Calculated properties

Formula & Case & Theory & Result \\
\hline
the gas-phase reaction Ru(CO)4(N2) → Ru(CO)4 + N2 & - & PBE0-D3(BJ) & r(Ru-N), leaving ligand, reactant geometry 2.043 Å; total Wiberg-Mayer bond order to the leaving ligand 0.42; relaxed force constant of the cleaved bond, before cleavage 151 N/m; Q$_{Bader}$(L), L = leaving ligand, reactant geometry -0.09 e; electronic dissociation energy to unrelaxed fragments 113 kJ/mol \\
gas-phase reaction Ru(guan)3 → Ru(guan)2 + guan & guan: N,N'-diisopropyl-2-dimethylamidoguanidinato & PBE0-D3(BJ) & r(Ru-N), leaving ligand, reactant geometry 2.113 Å; total Wiberg-Mayer bond order to the leaving ligand 0.92; Q$_{Bader}$(L), L = leaving ligand, reactant geometry -0.47 e; electronic dissociation energy to unrelaxed fragments 466 kJ/mol \\
the gas-phase reaction Ru(CO)4(NMe3) → Ru(CO)4 + NMe3 & - & PBE0-D3(BJ) & r(Ru-N), leaving ligand, reactant geometry 2.247 Å; total Wiberg-Mayer bond order to the leaving ligand 0.29; relaxed force constant of the cleaved bond, before cleavage 125 N/m; Q$_{Bader}$(L), L = leaving ligand, reactant geometry 0.17 e; electronic dissociation energy to unrelaxed fragments 185 kJ/mol \\